Simulation summary

Crystal	Symmetry	Functional	Bulk elastic modulus [GPa]	expt.
YAgSn	P6$_{3}$mc	r2SCAN	78	-
Cr$_{5}$Si	Cmmm	r2SCAN	95	-
Hg$_{8}$Cd$_{7}$ReTe$_{8}$S$_{8}$	P1	r2SCAN	41	-
calcite CaCO$_{3}$	-	r2SCAN	83	bulk modulus 74.8 GPa (calcite, isotropic polycrystalline average)
ordered ZnTe$_{0.125}$Se$_{0.875}$	F$\bar{4}$3m	r²SCAN+rVV10	65	-
CdSnGeAsP	P1	r2SCAN	58	-
Ti$_{2}$C	P4$_{2}$/mnm	r2SCAN	194	-
Ba5Bi2O2	P4/mmm	r2SCAN	38	-
Zr6Co2N	P21/c	r2SCAN	131	-
YGe$_{2}$	Cmcm	r2SCAN	79	-
W$_{3}$Si$_{4}$	I4/mmm	r2SCAN	247	-
Ca3ZrTi2(BO3)6	P-3	r2SCAN	129	-
NaSmCoWO$_{6}$	P2$_{1}$	r²SCAN+rVV10	150	-
Y$_{2}$PI$_{2}$	R$\bar{3}$m	r²SCAN+rVV10	32	-
Pb3Tb14Se24	C2	r²SCAN+rVV10	66	-
Ta2VC3	C2/m	r2SCAN	296	-